## CuSO3 (C2/m), neutral O vacancy (3-fold site), 30-atom cell, from the pure elements
LDA results
remark: doubtful: it includes the strain energy of another functional's geometry
E_form: 3.1 eV

## tetragonal CoPt2 intermetallic (I4/mmm, No. 139), (110) facet, d_slab = 3.8 Å
HSE06 results
remark: doubtful: it includes the strain energy of another functional's geometry
specific surface energy: 2.1 J m-2